Computed values

Q: What does BEEF-vdW on rev-vdW-DF2 geometries give for an ordered monolayer of the phosphonic acid C11H25O4P (R-PO(OH)2 → RPO3H* + ½ H2, R = 11-hydroxyundecyl) on bare Au(111) surface (4.58 molecules per nm², 1 per cell) (remark: not checked against measurements; without the herringbone reconstruction)?
A: The reaction energy per molecule relative to the uncoated surface and gas-phase molecules (negative = favorable) is -0.72 eV and the work function Φ of the uncoated substrate is 5.34 eV.

Task: estimate the rev-vdW-DF2 result for an ordered monolayer of the aminosilane C10H17NSi (O-H* + R-SiMe2(NMe2) → O-SiMe2R* + HNMe2, R = phenyl) on hydroxylated wurtzite ZnO(0001), with 5.6 bridging OH per nm² (2.22 molecules per nm², 2 per cell) (remark: not checked against measurements; the polar slab has an unscreened field).
Answer: reaction energy per molecule relative to the uncoated surface and gas-phase molecules (negative = favorable) -1.13 eV and reaction energy per unit area relative to the uncoated surface and gas-phase molecules (negative = favorable) -2.5 eV/nm²

Q: What does r2SCAN+rVV10 on rev-vdW-DF2 geometries give for an ordered monolayer of the carboxylic acid C12H25NO2 (R-COOH → RCOO* + ½ H2, R = 11-aminoundecyl) on bare Cu(100) surface (4.51 molecules per nm², 2 per cell) (remark: not checked against measurements)?
A: The reaction energy per molecule relative to the uncoated surface and gas-phase molecules (negative = favorable) is -2.14 eV and the work function Φ of the uncoated substrate is 4.65 eV.

Task: estimate the rev-vdW-DF2 result for an ordered monolayer of the carboxylic acid C7H5F9O2 (R-COOH → RCOO* + H*, R = 1H,1H,2H,2H-perfluorohexyl, H* on a surface anion) on clean rutile TiO$_{2}$(110) slab (3.49 molecules per nm², 2 per cell) (remark: not checked against measurements; sensitive to the slab's thickness; protons moved, so the layer isn't quite the equation's product).
Answer: reaction energy per molecule relative to the uncoated surface and gas-phase molecules (negative = favorable) -1.97 eV and reaction energy per unit area relative to the uncoated surface and gas-phase molecules (negative = favorable) -6.8 eV/nm²

Task: estimate the optB88-vdW on rev-vdW-DF2 geometries result for an ordered monolayer of the sulfonic acid C6H6O3S (R-SO3H → RSO3* + ½ H2, R = phenyl) on bare Ni(111) surface (3.21 molecules per nm², 1 per cell) (remark: not checked against measurements).
Answer: reaction energy per molecule relative to the uncoated surface and gas-phase molecules (negative = favorable) -1.64 eV

Task: estimate the optB88-vdW on rev-vdW-DF2 geometries result for an ordered monolayer of the amine C4H11N (R-NH2 → RNH2*, R = butyl) on bare Nb(110) surface (3.72 molecules per nm², 2 per cell) (remark: not checked against measurements).
Answer: reaction energy per molecule relative to the uncoated surface and gas-phase molecules (negative = favorable) -1.36 eV

Q: What does optB88-vdW on rev-vdW-DF2 geometries give for an ordered monolayer of the carboxylic acid C11H5F17O2 (R-COOH → RCOO* + ½ H2, R = 1H,1H,2H,2H-perfluorodecyl) on bare Ag(111) surface (2.78 molecules per nm², 1 per cell) (remark: not checked against measurements)?
A: The reaction energy per molecule relative to the uncoated surface and gas-phase molecules (negative = favorable) is -1.45 eV.

Task: estimate the r2SCAN+rVV10 on rev-vdW-DF2 geometries result for an ordered monolayer of the phosphonic acid C6H7O3P (R-PO(OH)2 → RPO3H* + ½ H2, R = phenyl) on bare WC(0001), ending in W (4.55 molecules per nm², 2 per cell) (remark: not checked against measurements).
Answer: reaction energy per molecule relative to the uncoated surface and gas-phase molecules (negative = favorable) -3.44 eV and work function Φ of the uncoated substrate 5.15 eV

Task: estimate the BEEF-vdW on rev-vdW-DF2 geometries result for an ordered monolayer of C6H6O (R-OH → RO* + ½ H2, R = phenyl) on bare Ta(110) surface (5.21 molecules per nm², 2 per cell) (remark: not checked against measurements).
Answer: reaction energy per molecule relative to the uncoated surface and gas-phase molecules (negative = favorable) -1.79 eV and work function Φ of the uncoated substrate 5.01 eV

Task: estimate the BEEF-vdW on rev-vdW-DF2 geometries result for an ordered monolayer of the thiol C11H25NS (R-SH → RS* + H*, R = 11-aminoundecyl, H* on a surface anion) on clean AlN(10-10) surface (3.24 molecules per nm², 1 per cell) (remark: not checked against measurements).
Answer: reaction energy per molecule relative to the uncoated surface and gas-phase molecules (negative = favorable) -3.54 eV

Task: estimate the BEEF-vdW on rev-vdW-DF2 geometries result for an ordered monolayer of the thiol C12H26S (R-SH → RS* + ½ H2, R = dodecyl) on bare CoSi2(111), ending in a Si-Co-Si trilayer (3.28 molecules per nm², 2 per cell) (remark: not checked against measurements).
Answer: reaction energy per molecule relative to the uncoated surface and gas-phase molecules (negative = favorable) -1.92 eV and work function Φ of the uncoated substrate 5.37 eV

Task: estimate the optB88-vdW on rev-vdW-DF2 geometries result for an ordered monolayer of the carboxylic acid C12H25NO2 (R-COOH → RCOO* + ½ H2, R = 11-aminoundecyl) on bare Rh(111) surface (4.02 molecules per nm², 1 per cell) (remark: not checked against measurements).
Answer: reaction energy per molecule relative to the uncoated surface and gas-phase molecules (negative = favorable) -2.31 eV

Q: What does optB88-vdW on rev-vdW-DF2 geometries give for an ordered monolayer of the alkene C9H10 (Si-H* + R-CH=CH2 → Si-CH2CH2R*, R = benzyl) on H-terminated Si(111) (one H per surface Si atom) (3.13 molecules per nm², 2 per cell) (remark: not checked against measurements)?
A: The reaction energy per molecule relative to the uncoated surface and gas-phase molecules (negative = favorable) is -1.96 eV.

Q: What does BEEF-vdW on rev-vdW-DF2 geometries give for an ordered monolayer of the amine C10H6F17N (R-NH2 → RNH2*, R = 1H,1H,2H,2H-perfluorodecyl) on clean RuAl(110) surface (2.66 molecules per nm², 1 per cell) (remark: not checked against measurements; r2SCAN+rVV10's magnetism here may be an artefact)?
A: The reaction energy per molecule relative to the uncoated surface and gas-phase molecules (negative = favorable) is -1.59 eV and the work function Φ of the uncoated substrate is 4.91 eV.

Q: What does optB88-vdW on rev-vdW-DF2 geometries give for an ordered monolayer of the alcohol C4H10O (R-OH → RO* + ½ H2, R = butyl) on bare Mo(110) surface (4.09 molecules per nm², 2 per cell) (remark: not checked against measurements)?
A: The reaction energy per molecule relative to the uncoated surface and gas-phase molecules (negative = favorable) is -2.12 eV.

Q: What does optB88-vdW on rev-vdW-DF2 geometries give for an ordered monolayer of the carboxylic acid C13H10O2 (R-COOH → RCOO* + ½ H2, R = biphenyl-4-yl) on clean NiAl(110) surface (3.46 molecules per nm², 2 per cell) (remark: not checked against measurements)?
A: The reaction energy per molecule relative to the uncoated surface and gas-phase molecules (negative = favorable) is -2.47 eV.

Q: What does r2SCAN+rVV10 on rev-vdW-DF2 geometries give for an ordered monolayer of the thiol C8H18S (R-SH → RS* + H*, R = octyl, H* on a surface anion) on clean MgO(100) surface (3.79 molecules per nm², 1 per cell) (remark: not checked against measurements; protons moved, so the layer isn't quite the equation's product)?
A: The reaction energy per molecule relative to the uncoated surface and gas-phase molecules (negative = favorable) is -1.11 eV.

Q: What does optB88-vdW on rev-vdW-DF2 geometries give for an ordered monolayer of the phosphonic acid C4H11O3P (R-PO(OH)2 → RPO3H* + H*, R = butyl, H* on a surface anion) on bare tetragonal SrTiO3(001), TiO2-ended (4.95 molecules per nm², 3 per cell) (remark: not checked against measurements; a proton has passed between the heads, so the equation gives their average form)?
A: The reaction energy per molecule relative to the uncoated surface and gas-phase molecules (negative = favorable) is -2.97 eV.

Q: What does optB88-vdW on rev-vdW-DF2 geometries give for an ordered monolayer of the alcohol C12H26O (R-OH → RO* + ½ H2, R = dodecyl) on bare Al(111) surface (4.15 molecules per nm², 2 per cell) (remark: not checked against measurements; a thicker slab binds a little more weakly)?
A: The reaction energy per molecule relative to the uncoated surface and gas-phase molecules (negative = favorable) is -2.60 eV.

Task: estimate the r2SCAN+rVV10 on rev-vdW-DF2 geometries result for an ordered monolayer of the carboxylic acid C8H8O2 (R-COOH → RCOO* + H*, R = benzyl, H* on a surface anion) on clean monoclinic WO$_{3}$(001) (3.69 molecules per nm², 2 per cell) (remark: not checked against measurements; protons moved, so the layer isn't quite the equation's product).
Answer: reaction energy per molecule relative to the uncoated surface and gas-phase molecules (negative = favorable) -1.78 eV

Q: What does rev-vdW-DF2 give for an ordered monolayer of the alkene C20H40 (Ge-H* + R-CH=CH2 → Ge-CH2CH2R*, R = octadecyl) on H-terminated Ge(111) (one H per surface Ge atom) (4.81 molecules per nm², 2 per cell) (remark: not checked against measurements)?
A: The reaction energy per molecule relative to the uncoated surface and gas-phase molecules (negative = favorable) is -2.85 eV and the reaction energy per unit area relative to the uncoated surface and gas-phase molecules (negative = favorable) is -13.7 eV/nm².

Q: What does BEEF-vdW on rev-vdW-DF2 geometries give for an ordered monolayer of the amine C8H19N (R-NH2 → RNH2*, R = octyl) on clean (001) surface of tetragonal, β-Mo$_{2}$N-structured W$_{2}$N (3.64 molecules per nm², 2 per cell) (remark: not checked against measurements; the uncoated surface has a lower, rebuilt form)?
A: The reaction energy per molecule relative to the uncoated surface and gas-phase molecules (negative = favorable) is -1.46 eV.

Q: What does optB88-vdW on rev-vdW-DF2 geometries give for an ordered monolayer of the carboxylic acid C5H10O2 (R-COOH → RCOO* + H*, R = butyl, H* on a surface anion) on clean rutile SnO$_{2}$(110) slab (3.11 molecules per nm², 2 per cell) (remark: not checked against measurements; sensitive to the slab's thickness)?
A: The reaction energy per molecule relative to the uncoated surface and gas-phase molecules (negative = favorable) is -2.88 eV.

Q: What does BEEF-vdW on rev-vdW-DF2 geometries give for an ordered monolayer of the phosphonic acid C10H6F17O3P (R-PO(OH)2 → RPO3H* + ½ H2, R = 1H,1H,2H,2H-perfluorodecyl) on bare Ru(0001) surface (3.17 molecules per nm², 2 per cell) (remark: not checked against measurements)?
A: The reaction energy per molecule relative to the uncoated surface and gas-phase molecules (negative = favorable) is -2.30 eV and the work function Φ of the uncoated substrate is 5.23 eV.